Simulation summary

When GeHf2N4 in Pm is calculated with PBE (remark: doubtful), the direction-averaged hole mass mh (harmonic mean) is 2.261 m0.
When the HfTiCSi (0 1 0) surface in Pmc2_1 (4.8 Å thick layer) is calculated with r2SCAN, the vacuum work function is 4.24 eV.
We ran HSE03 on gamma-copper(I) iodide and found that its theoretical band-gap energy is 2.48 eV. In experiments on CuI (F-43m), the band gap is 3.1 eV (approximate value).
We ran PET-OMat-S (machine-learned potential) on As substituting for P in SrZn2P2 in P-3m1 (1 in 12) and found that its substitution energy E_sub is 0.14 eV.
We ran PBE on the (11-20) surface of RuNiAl6 in P-6m2 (10.4 Å film) and found that its vacuum work function is 4.69 eV.
When PtIn2Zn in P4/mmm is calculated with PBEsol, the unit-cell edge length a is 3.618 Å, the cell length c is 5.572 Å, the ρ is 11.15 g/cm^3, the ⟨dNN⟩ is 2.766 Å and the average distance between In and its 10 nearest neighbours is 2.888 Å.
When zinc-blende AlAs in F-43m is calculated with GW (G0W0@PBE), the theoretical band-gap energy is 1.94 eV. In experiments on AlAs (F-43m), the band gap is 2.15 eV (300 K).
We ran r2SCAN on Co substituting for Pt in PtNiSi2 in P4mm (1 in 8) and found that its near-Fermi-level density of states (DOS, window half-width ≈ 0.4 eV) is 0.224 states/eV per atom.
We ran PBEsol on the rhombohedral antimony (11-20) surface in R-3m (13.0 Å thick layer) and found that its surface energy σ is 0.52 J m⁻².
We ran LDA on the ordered CuGa0.5Al0.5O2 (10-10) surface in P-3m1 (7.6 Å thick layer) and found that its ionization potential (IP) is 5.26 eV.
When the hexagonal lanthanum oxysulfide (11-20) surface in P-3m1 (10.2 Å thick layer) is calculated with PBE, the ⟨dNN⟩ is 2.458 Å, the slab thickness between the outermost nuclei is 8.242 Å and the minimum nearest-neighbour distance is 2.284 Å.
We ran LDA on a V_In^{×} center in ε-Au3In (supercell size: 32 atoms) and found that its near-Fermi-level density of states (DOS, window half-width ≈ 0.4 eV) is 0.315 states/eV per atom.
We ran r2SCAN+D3(BJ) on As substituting for Se in MoSSe in P-6m2 (1 in 8) and found that its unit-cell edge length a is 3.232 Å, its cell length c is 12.64 Å, its ⟨dNN⟩ (dopant site, 3-fold coordination) is 2.528 Å and its volume change per atom is -0.369 %.
We ran PBE on a Sb_Zn center in zinc silicate-II (sublattice concentration 1/8) (remark: doubtful: the moment doesn't fit the electron count, so bands are partly filled on this k-mesh) and found that its total magnetization of the cell is 0.833 Bohr magnetons and its max. atomic spin moment ms is 0.231 Bohr magnetons.
When the Ga6P3Sb2As (1 0 0) surface in C2 (6.1 Å thick layer) is calculated with r2SCAN, the ⟨dNN⟩ is 2.404 Å, the slab thickness between the outermost nuclei is 5.043 Å and the minimum nearest-neighbour distance is 2.325 Å.
We ran LDA on a Nb_W center (site 1 of 3) in ordered W0.75Mo0.25O3 in P4 (sublattice concentration 1/6) (remark: doubtful: it includes the strain energy of another functional's geometry) and found that its substitution energy E_sub is 0.89 eV.
When the CsCl-type cobalt aluminide (1 1 0) surface (11.9 Å thick layer) is calculated with LDA, the vacuum work function is 5.14 eV.
We ran LDA on the ordered Al0.5In0.25Ga0.25Te0.75Se0.25 (0 1 0) surface in Immm (14.6 Å thick layer) (remark: doubtful: it includes the strain energy of another functional's geometry) and found that its surface energy σ is 0.41 J m⁻².
When ZnTiAs2S8 in C2 is calculated with MACE-MPA-0+D3(BJ) (machine-learned potential), the frequency of the lowest Γ-point optical mode (negative values denote imaginary frequencies) is 47.94 cm-1.
When a neutral Pb vacancy in SrCa3Pb12 in Im-3m (32-atom cell, from the pure elements) is calculated with PET-MAD-S 1.6 (machine-learned potential), the defect formation enthalpy ΔHf is 0.71 eV.
When the SrZn2Ag (1 1 0) surface in P4/mmm (9.7 Å thick layer) is calculated with r2SCAN, the surface energy σ is 0.36 J m⁻².
When the (10-10) surface of Hf2CN in P-3m1 (8.2 Å film) is calculated with r2SCAN (remark: doubtful: it includes the strain energy of another functional's geometry), the surface energy σ is 2.69 J m⁻².
When the IrCu5 (1 0 0) surface in C2/m (6.3 Å thick layer) is calculated with PET-OMat-S (machine-learned potential), the surface energy σ is 1.62 J m⁻².
When In6Ga6TeS2Se9 in P31m is calculated with PBE+D3, the theoretical band-gap energy is 0.55 eV.